Simulation summary

WS2, sheet, two layers, turned 180°, S over W
functional: r2SCAN+rVV10
electron affinity (EA): 3.98 eV

WSSe, sheet, two layers, parallel, Se over S
functional: LDA
remark: doubtful
electron affinity (EA): 4.80 eV

MoSeTe, sheet
functional: HSE06
remark: doubtful
electron affinity (EA): 3.26 eV

HgPbTe₂, two-dimensional crystal
functional: r2SCAN+rVV10
electron affinity (EA): 4.71 eV

ordered In₀.₅Ga₀.₅S, two-dimensional crystal
functional: PBE+D3(BJ)
remark: doubtful
electron affinity (EA): 4.21 eV

PtSSe, two-dimensional crystal, two layers, parallel, S over Se
functional: HSE06
remark: doubtful
electron affinity (EA): 3.99 eV

S₂Sn, two-dimensional crystal, two layers, parallel, S over a deeper S
functional: LDA
electron affinity (EA): 5.57 eV

WSe2, sheet, two layers, parallel, Se over W
functional: r2SCAN+rVV10
remark: doubtful
electron affinity (EA): 3.78 eV

MoSe₂, two-dimensional crystal, two layers, turned 180°, Se over Se
functional: PBE+D2
electron affinity (EA): 3.89 eV

InS, two-dimensional crystal
functional: PBE+D3
electron affinity (EA): 4.55 eV

GaSe, two-dimensional crystal, two layers, turned 180°, Se over Ga
functional: LDA
electron affinity (EA): 4.12 eV

HfSe₂, two-dimensional crystal, two layers, parallel, Se over a deeper Se
functional: PBE+D3(BJ)
electron affinity (EA): 5.02 eV

BiSbTe₃, two-dimensional crystal, two layers, parallel, Te over Te
functional: PBE+D3
remark: doubtful
electron affinity (EA): 4.32 eV

BiS₄SbSn, two-dimensional crystal
functional: rev-vdW-DF2
remark: doubtful
electron affinity (EA): 5.34 eV

O₂Sn, two-dimensional crystal
functional: HSEsol
electron affinity (EA): 5.53 eV

MoTe₂, two-dimensional crystal, two layers, parallel, Te over Te
functional: HSE06
electron affinity (EA): 3.62 eV